DFT results

AlN(0001), with three F for every four top Al atoms, surface F atom (bonded to Al; level with the surface's top heavy atom; one of 3 alike); r2SCAN+rVV10 (remark: the slab has an unscreened polarization field); r(F-Al): 1.67 Å
amorphous Al2O3 with 7.2 F per nm², surface F atom (bonded to Al; 1.5 Å below the surface's top heavy atom); r2SCAN+rVV10 (remark: one small patch, and a learned potential made the glass; the surface is metastable, as it has a lower form); r(F-Al): 1.63 Å